With PET-OMAD-S (machine-learned potential), we obtain for HfTiSi2 in Pmc21 (+2% biaxial strain in the (001) plane, other dimensions held) an E_strain of 13.12 meV atom⁻¹ and an average in-plane stress (σxx + σyy)/2 (tensile > 0) of 6.436 GPa.
With PBE, we obtain for rhombohedral BiAlO3 in R3c (+2% biaxial strain in the (0001) plane, other dimensions held) an E_strain of 10.77 meV atom⁻¹ and an average in-plane stress (σxx + σyy)/2 (tensile > 0) of 7.197 GPa.
Calculations on sinoite (disilicon dinitride oxide) (-1.6% biaxial strain parallel to (001)) with PBEsol yield an E_strain of 6.271 meV atom⁻¹ and an average in-plane stress (σxx + σyy)/2 (tensile > 0) of -4.832 GPa.
With WC, we obtain for ordered Hf0.5Zr0.5O2 in Cmmm, No. 65 (+3% [100] uniaxial strain, lateral dimensions fixed) an E_strain of 14.64 meV atom⁻¹ and a uniaxial normal stress (compression negative) of 12.00 GPa.
Calculations on hcp Zn in P63/mmc (-2% uniaxial strain along [0001]) with PET-OMat-S (machine-learned potential) yield an E_strain of 0.234 meV atom⁻¹ and a uniaxial normal stress (compression negative) of -0.201 GPa.
Calculations on Al2NP in P3m1, No. 156 (+0.75% biaxial strain parallel to (0001)) with SevenNet-l3i5 (machine-learned potential) yield an E_strain of 1.010 meV atom⁻¹ and an average in-plane stress (σxx + σyy)/2 (tensile > 0) of 1.446 GPa.
With MACE-MPA-0 (machine-learned potential), we obtain for CoMnSrAs2 in I-4m2, No. 119 (+1.6% biaxial strain parallel to (001)) an E_strain of 2.479 meV atom⁻¹ and an average in-plane stress (σxx + σyy)/2 (tensile > 0) of 1.314 GPa.
With GFN1-xTB (tight binding), we obtain for ordered Ge0.75Sn0.25 in P-4m2, No. 115 (biaxially strained by +2% in the (100) plane, cell otherwise fixed) an E_strain of 9.704 meV atom⁻¹ and an average in-plane stress (σxx + σyy)/2 (tensile > 0) of 2.805 GPa.
With rigid-ion Morse (force field), we obtain for cubic BaZrO3 in Pm-3m (+2.4% uniaxial strain along [111], other dimensions held) an E_strain of 7.435 meV atom⁻¹ and a uniaxial normal stress (compression negative) of 6.592 GPa.
Calculations on ordered Hf0.25Ti0.75O2 in Cm, No. 8 (-2.25% biaxial strain parallel to (001)) with PBE (remark: doubtful) yield an E_strain of 10.71 meV atom⁻¹.
Calculations on Zr3GeO8 in I-42m, No. 121 (+1% [100] uniaxial strain) with SevenNet-l3i5+D3(BJ) (machine-learned potential) yield an E_strain of 0.658 meV atom⁻¹ and a uniaxial normal stress (compression negative) of 1.997 GPa.
With PET-MAD-S 1.6 (machine-learned potential), we obtain for Co2SbAsS2 in P21, No. 4 (+1.6% biaxial strain parallel to (001)) an E_strain of 7.173 meV atom⁻¹ and an average in-plane stress (σxx + σyy)/2 (tensile > 0) of 4.488 GPa.